DFT results

clean Ge(001)-(2×1) apart from the reaction site, reaction In(CH3)2* → InCH3* + CH3* (decomposition of an adsorbed fragment; the group's CH3 moves to a surface Ge atom that is three or more bonds from its site, and its In atom bonds to a surface Ge atom that is two bonds from its site) at the two atoms of one dimer (Ge-In(CH3)2 and Ge-CH3), 2.56 nm² supercell
functional: rev-vdW-DF2//r2SCAN+rVV10
remark: not checked against measurements; the reference surface relaxed to a lower form
reaction energy: -0.63 eV
reaction energy (to the product, at the best site found): -0.92 eV

bond scission of adsorbed CHCHCCHO that gives CHCHCCO* and H* on rhodium (100)
functional: RPBE//rev-vdW-DF2
remark: not checked against measurements
reaction energy (each species adsorbed separately): 0.00 eV

step in which adsorbed NH3 and adsorbed O react to give adsorbed NH2 and adsorbed OH on Al/Ru-terminated RuAl(110)
functional: r2SCAN+rVV10//rev-vdW-DF2
remark: not checked against measurements; the slab's lower magnetic state isn't used
reaction energy (each species adsorbed separately): 0.44 eV

borosilicate glass with four B to 15 Si (modelled as Si30B8O72), reaction Si-O + HCl → Si-Cl + H-O of one molecule with one Si-O bond, at one 1.61 Å bond picked as typical, with the attacked Si bonded to 4 O, and the leaving O to 2 Si at an angle of 144° to the bond
functional: rev-vdW-DF2 on r2SCAN+rVV10 geometries
remark: the same calculation in r2SCAN+rVV10 missed its lab check on reaction energies; the glass is a bond-switching model
reaction energy (from the free gas and the empty glass, negative if favourable): 0.83 eV

reaction Al(acac)I2* → Al(acac)I* + I* on Al-terminated Ni2Al3(10-11), acac: acetylacetonate
functional: optB88-vdW//rev-vdW-DF2
remark: this method puts whole depositions too far uphill
reaction energy (each species adsorbed separately): -0.73 eV

H transfer from adsorbed H2O to the surface, leaving adsorbed OH, on Ir(111) already bearing 1.9 MeCp ligands per square nanometer, supercell area of 1.61 nm²
functional: optB88-vdW//rev-vdW-DF2
remark: not checked against measurements
reaction energy (each species adsorbed separately): 0.11 eV

PF* + * → F* + P* on Co/Si-terminated CoSi2(110), with * a surface site
functional: optB88-vdW//rev-vdW-DF2
remark: not checked against measurements
reaction energy (each species adsorbed separately): -1.29 eV

GaN (0001) slab carrying 0.75 F per top Ga, ligand transfer F* + Hhfac → hfac* + HF, which hands hfac to a top Ga atom (originally bonded to 3 N and 3 F), 1.40 nm² supercell
functional: RPBE//r2SCAN+rVV10
remark: not checked against measurements; the polar slab has an unscreened field
reaction energy (from the separated reactants to the separated products, in the surface's lowest form found): 0.07 eV

reaction AlH3I* + Cu* → AlH2I* + CuH* on Al/Cu-terminated θ-CuAl2(101)
functional: rev-vdW-DF2
remark: this method puts whole depositions too far uphill
reaction energy (each species adsorbed separately): -0.15 eV

reaction Al(CH3CH(CH2)CH3)(EtCp)* → Al(EtCp)* + CH3CH(CH2)CH3* on Al-terminated NiAl(100)
functional: rev-vdW-DF2
remark: this method puts whole depositions too far uphill; an adsorbate's ring lies on the surface, and has nearly left its metal
reaction energy (each species adsorbed separately): -0.34 eV

the reaction Si3H8* → SiH3SiH2* + SiH3* on Si-terminated IrSi(011) (axes b < a < c) precovered with 2.5 CH2CHCH2 per nm², 1.57 nm² cell
functional: rev-vdW-DF2
remark: not checked against measurements; it may split as it lands
reaction energy (each species adsorbed separately): -2.95 eV

SiH3Cl* → SiH3* + Cl* on Ni/Si-terminated NiSi(111) with 1.7 preadsorbed CH2CHCH2 per nm², supercell area of 1.16 nm²
functional: r2SCAN+rVV10//rev-vdW-DF2
remark: not checked against measurements
reaction energy (each species adsorbed separately): -1.32 eV

reaction Al(dmap)Cl* → AlCl* + dmap* on Al/Cu-terminated η2-CuAl(001) (axes b < c < a), dmap: 1-dimethylamino-2-propoxide
functional: rev-vdW-DF2
remark: this method puts whole depositions too far uphill
reaction energy (each species adsorbed separately): 0.53 eV

hydroxylated monoclinic ZrO2 (-111) with a bridging OH density of 4.5 nm⁻², reaction O-H* + Zr(MeCp)2Me(OMe) → O-Zr(MeCp)2(OMe)* + CH4 (first ligand exchange), cell area 1.33 nm²
functional: rev-vdW-DF2//r2SCAN+rVV10
remark: not checked against measurements
reaction energy (from the separated reactants to the separated products): -2.48 eV
reaction energy (from the separated reactants to the separated products, at the best site found): -2.71 eV
reaction energy (from the separated reactants to the adsorbed products, before desorption): -2.73 eV
desorption energy of the gaseous product: 0.26 eV

reaction Mo(C6H6)2* + O* → Mo(cyclo[CCHCHCHCHCH])(C6H6)* + OH* on Mo(111)
functional: r2SCAN+rVV10//rev-vdW-DF2
remark: this method puts whole depositions too far uphill; an adsorbate's ring lies on the surface, and has nearly left its metal
reaction energy (each species adsorbed separately): -3.54 eV

scission of surface-bound CHOH into surface-bound CH and OH on the Hf/N termination of HfN(100)
functional: RPBE//rev-vdW-DF2
remark: not checked against measurements
reaction energy (each species adsorbed separately): -1.49 eV